* silicon, substitutional palladium atom (PdSi), charge -1, spin 1/2, about C1 symmetry, nucleus: Si with 4 Si at 2.34 to 2.36 Å, 3.85 Å from the atom with the most spin: HSE (remark: not the lowest state that a search found; the ground state is unsure) integrated spin magnetization in the atom's Voronoi volume 0.041 electrons, net s-electron spin within the atom's projector augmented-wave sphere 0.003 electrons, l = 1 component of the spin population in the atom's PAW sphere 0.008 electrons, integrated d spin density inside the atomic PAW sphere 0.004 electrons
* 4H-silicon carbide, aluminum–hydrogen defect pair (Al_Si–Hᵢ), 4H polytype, charge -1, spin 1/2, on the quasi-cubic site of Si, about Cs symmetry, nucleus: Si with 4 C at 1.89 to 1.91 Å and 1 H at 2.02 Å, 2.02 Å from the atom with the most spin: DD-PBE0 on HSE06 geometries (remark: this charge is never the stable one) integrated spin magnetization in the atom's Voronoi volume 0.016 electrons
* α-quartz SiO2 (P3221), vacancy of O next to interstitial H, charge 0, spin 1/2, about C1 symmetry, nucleus: Si with 3 O at 1.62 to 1.64 Å, with the most spin: DD-PBE0 on HSE06 geometries (remark: this charge is never the stable one) integrated spin magnetization in the atom's Voronoi volume 0.638 electrons
* m-hafnium oxide, carbon–vacancy defect pair (CO–VO), charge +1, spin 1/2, on the O site with 4 Hf at a mean 2.20 Å and the O site with 3 Hf at a mean 2.08 Å, about C1 symmetry, nucleus: Hf with 5 O at 2.04 to 2.17 Å and 1 C at 2.16 Å, 2.16 Å from the atom with the most spin: DD-PBE0 on HSE06 geometries (remark: this charge is never the stable one) integrated spin magnetization in the atom's Voronoi volume 0.023 electrons